DFT results

At the DFT-r2SCAN level, an O atom (bonded to 1 In, 1 Ga and 1 Zn; 3.06 Å from the defect) at an O vacancy holding one H (charge -1; as H on metal; the missing O was bonded to 3 In and 1 Ga; nearest metals In at 1.6 Å, In at 1.8 Å, In at 2.2 Å, Zn at 3.5 Å and Ga at 3.6 Å) in amorphous InGaZnO4 (remark: not checked against measurements; a learned potential made the glass; metals trap two of the electrons, and in HSE06 such forms are almost never as stable as charge +1; without the cell's charged background, about 0.2 eV higher per unit of positive charge; with the core hole its sign may differ) shows an O 1s XPS binding energy shift (initial-state approximation) referenced to the mean of all O sites in the defect-free film of -0.04 eV and an initial-state O 1s core-level binding energy shift relative to the same atom in the defect-free structure of 0.15 eV.

At the r²SCAN+rVV10//rev-vdW-DF2 level, the reaction Ni(EtCp)* → Ni* + (EtCp)* on Ni-terminated δ-Ni2Si(100) (axes b < a < c) (remark: this method puts whole depositions too far uphill) shows an energy change of the surface reaction, each species adsorbed on its own of 0.53 eV.

At the ωB97M-V/SMD//B3LYP-D4 with no outer waters level, the aqueous equilibrium [Fe(C2H5NO2)(OH)(H2O)4]²⁺ + C2H4NO2⁻ ⇌ [Fe(C2H4NO2)2(H2O)2]⁺ + 3 H2O (ligand, in any protonation state: glycinate) (remark: this method missed its lab check; the method's mean absolute error on like measurements is 8.1 log units) shows a base-10 logarithm of the binding constant K at 25 °C of 16.4 and a standard reaction Gibbs energy at 25 °C of -93.4 kJ/mol.

According to DFT-r2SCAN, a Zn atom (bonded to 5 O; 3.77 Å from the defect) at an O vacancy holding one H (charge +1; as H on metal; the missing O was bonded to 3 In and 1 Zn; nearest metals Zn at 1.6 Å, In at 2.1 Å, In at 2.6 Å, Zn at 3.0 Å and In at 3.0 Å) in amorphous oxide with a metal composition of In:Ga:Zn = 5:1:3 (remark: such values missed their lab check; a learned potential made the glass) has a ⁶⁷Zn quadrupole coupling constant (C_Q) of 16.8 MHz and an electric field gradient asymmetry parameter of 0.77.

At the transition-state theory on HSE06-D3(BJ)//r²SCAN+rVV10 level, the reaction O-H* + SiCl4 → O-SiCl3* + HCl on amorphous SiO2 with a methylated surface, used as a model of SiOCH, having 2.8 Si-CH3 and 1.4 OH per square nanometer (1.45 nm² surface unit cell, gas-phase pressure of 10 Pa) (remark: r2SCAN+rVV10 missed its lab check on sticking probabilities; one patch of a glass that a learned potential made; the slab may have a lower form) shows a log10 of the net turnover frequency in s⁻¹ at 150 °C, neglecting competing reactions of -6.1, a log10 of the net turnover frequency in s⁻¹ at 250 °C, neglecting competing reactions of -5.0, a log10 of the net turnover frequency in s⁻¹ at 350 °C, neglecting competing reactions of -4.3 and a log10 of the net turnover frequency in s⁻¹ at 450 °C, neglecting competing reactions of -3.7.

At the ωB97M(2)//PBE0-D3(BJ) level, the gas-phase reaction Pt(MeCp)Me3 → PtMe3 + MeCp (remark: not checked against measurements; far from the other functionals) shows a bond-breaking enthalpy at 298 K of 342.1 kJ/mol.

According to a mean-field microkinetic model on r²SCAN+rVV10//rev-vdW-DF2 (worse than guessing on published processes), thermal atomic layer deposition of iridium on Ir(211) from sequential pulses of (MeCp)Ir(cod), O3 and H2 (doses: 10 Pa for 2 s then 100 Pa for 10 s then 100 Pa for 10 s, with 5 s purges, cod: 1,5-cyclooctadiene) (remark: this model missed its lab check; every site acts as a step edge in the model; the precursor already loosens a ligand as it lands; the model has no sink for the precursor's carbon, so any that stays limits growth) has an ALD window start temperature (temperature scan 50 to 400 °C) of 200 °C.

According to r²SCAN+rVV10, a neutral In atom on Si's site in Cl-terminated Si(001)-(2×1) (periodic surface cell, 2.36 nm²) has an avg. In-host bond length (top atomic layer) of 2.65 angstrom, an average bond length between In in the second atomic layer and its host neighbors of 2.58 angstrom, a mean length of the In atom's bonds to the host (in the third atomic layer (between the dimer rows)) of 2.55 Å, a mean length of the In atom's bonds to the host (in the third atomic layer (under a dimer row)) of 2.55 Å, a mean length of the In atom's bonds to the host (in the fourth atomic layer (between the dimer rows)) of 2.56 Å and a mean length of the In atom's bonds to the host (in the fourth atomic layer (under a dimer row)) of 2.52 Å.

According to optB88-vdW//rev-vdW-DF2, the loss of one I atom from adsorbed CH3CH2I to the Mo(110) surface, leaving C2H5* and I* (remark: not checked against measurements) has an energy change of the surface reaction, each species adsorbed on its own of -1.96 eV.

At the r²SCAN+rVV10//rev-vdW-DF2 level, SiBr2I2(a) → SiBr2I(a) + I(a) on the Si-terminated (110) face of Mo3Si (remark: the same calculation in rev-vdW-DF2 missed its lab check; the barrier may be too low, as DFT didn't follow the whole path; the saddle is mainly another motion than the bond's breaking) shows a transition-state energy relative to the adsorbed reactant of 0.26 eV and an apparent activation energy relative to the gas-phase reactant of -1.98 eV.

At the transition-state theory on ωB97M-V//r²SCAN+rVV10 level, the reaction Ru(tmm)(CO)3 → Ru(tmm)(CO)2* + CO (Ru(tmm)(CO)3 = tricarbonyl(trimethylenemethane)ruthenium) at a full inhibitor layer of 2,2,6,6-tetramethyl-3,5-heptanedione (enol) (bound by Hthd + NH2* → C11H19O2* + NH3; 1.7 per nm²), less one molecule per cell, on amorphous Si3N4 with 4.3×10¹⁴ cm⁻² NH2 and 4.3×10¹⁴ cm⁻² NH (1.16 nm² surface unit cell, gas-phase pressure of 10 Pa) (remark: not checked against measurements; its edge-sharing tetrahedra may be unusually reactive; one patch of a glass that a learned potential made; the reference layer relaxed to a lower form; the slab has a lower form; with estimated vibrations) shows a log10 of the net turnover frequency in s⁻¹ at 150 °C, neglecting competing reactions of -10.7, a log10 of the net turnover frequency in s⁻¹ at 250 °C, neglecting competing reactions of -8.7 and a log10 of the net turnover frequency in s⁻¹ at 350 °C, neglecting competing reactions of -7.3.

At the HSE06 on r²SCAN geometries level, an O atom (bonded to 3 In and 1 Ga; 2.45 Å from the defect) at interstitial H (charge +1; as a hydroxyl; nearest metals In at 2.6 Å, Zn at 2.6 Å, In at 2.7 Å, In at 2.8 Å and Ga at 3.2 Å) in amorphous In-Ga-Zn oxide (In:Ga:Zn = 4:1:1) (remark: such values missed their lab check; a learned potential made the glass) shows an electric quadrupole coupling constant C_Q of the O-17 nucleus of 2.34 MHz.

According to RPBE, Au (isolated adatom) on TaN (cubic phase, bare (100) surface, distorted) (no chemical reaction with the support) (remark: the same calculation in r2SCAN+rVV10 missed its lab check; a soft, vacancy-free slab, unlike the real crystal) has an energy gain on adsorption of an isolated atom, E(slab) + E(free atom) − E(adatom/slab) of 2.34 eV.

At the HISS + one-dimensional multiphonon theory with HSE06 coupling level, interstitial As in diamond cubic Si [Fd-3m] (net spin 0 μB at charge +1 and 1 μB at charge 0) (remark: one vibration describes it poorly; such values missed their lab check badly, and real capture can be far faster) shows a direct nonradiative multiphonon hole capture cross section at T = 300 K, initial charge state 0 of 1.5e-17 cm².

At the DD-PBE0 on r²SCAN geometries level, Ag interstitial in a-SiO2 (average of the lowest-energy sites of the cells) (remark: not checked against measurements; a learned potential made the glass; an electronic state is unsure; this method may prefer other sites) shows a double donor level (+/2+) above Ev of 0.35 eV.

At the PBEsol ΔSCF on r²SCAN+rVV10 geometries level, a Br atom (bonded to 3 Rh of the surface) of adsorbed atomic Br on uncovered (111) face of rhodium (coverage = 1.01/nm2) shows a binding energy of the Br 3d5/2 photoemission line (zero at the Fermi level, calibrated using one measured line) of 69.20 eV.

According to HSE06 on r²SCAN+rVV10 geometries, wurtzite ZnO with Mg on 66.7% of the cation sites (stress-free, one quasi-random Mg32Zn16O48 cell, lowest unconstrained path found for polarization reversal in 48 formula units) has a computed band gap (at the transition state) of 4.11 eV.

At the HSE06-D3(BJ)//r²SCAN+rVV10 level, the reaction Sn(acac)* + 3 F* → Sn vacancy + SnF3(acac)(g) at a top Sn atom (originally bonded to 6 F) on (001) SnF4 (1.65 nm^2 surface supercell) (remark: not checked against measurements) shows an E_des of the etch product of 4.11 eV.

According to rev-vdW-DF2//r²SCAN+rVV10, AlMe2(OiPr) adsorbed on bare bixbyite Y2O3(111) (undissociated, 0.52 molecules/nm²) (remark: not checked against measurements; counts from the monomer, though the vapour can be largely dimers) has an E_slab+ads − E_slab − E_ads,free of -3.33 eV.

According to HSE06 on r²SCAN+rVV10 geometries, layered hexagonal (held flat) Al0.75Sc0.25N with La on 8.33% of the cation sites (clamped to the wurtzite phase's (0001) plane at -1% biaxial strain, one quasi-random Al32Sc12La4N48 cell) (remark: not checked against measurements) has a valence band offset (this phase's VBM minus the wurtzite film's, aligned on the anions) of 0.67 eV and a conduction-band edge referenced to that of the wurtzite film, with anion-site alignment of -0.53 eV.

According to transition-state theory on r²SCAN on r²SCAN+rVV10 geometries, one He atom in vitreous Nb2O5 (remark: not checked against measurements; a learned potential made the glass; uncertain by an order of magnitude or more; a real film may be far more permeable) has a 5-cell median of log₁₀ permeability at 25 °C in the dilute limit, with permeability in mol·m/(m²·s·Pa) of -23.5, a 5-cell median of log₁₀ permeability at 200 °C in the dilute limit, with permeability in mol·m/(m²·s·Pa) of -19.6 and a 5-cell median of log₁₀ permeability at 400 °C in the dilute limit, with permeability in mol·m/(m²·s·Pa) of -17.7.

According to ωB97M-V/SMD//B3LYP-D4, the wet-etch step in which aqueous OH⁻ cleaves SiCl2(OH)-Cl at the Si-Cl bond (3 additional explicit H₂O, etchant at 1 mol L⁻¹, associative reaction path) (remark: this method missed its lab check) has a Gibbs free energy of activation ΔG‡ at 25 °C for the greatest climb from the reactants or any previously reached minimum of 68.7 kJ/mol and a log10 of the pseudo-first-order Eyring rate constant per bond in s⁻¹ at 25 °C and 1 mol/L etchant of 0.8.

According to RPBE//rev-vdW-DF2, the reaction CH3C(C)C(C)CH2* + O* → CH2C(C)C(C)CH2* + OH* on Ru(0001) (remark: not checked against measurements) has an energy change of the surface reaction, each species adsorbed on its own of 0.90 eV.

According to B2GP-PLYP-D3(BJ)//ωB97X-D3(BJ), the electron-induced heterolytic cleavage SiH2I2 → SiHI2⁺ + H⁻ in the gas phase (remark: not checked against measurements) has a thermodynamic threshold energy at 0 K of 10.38 eV.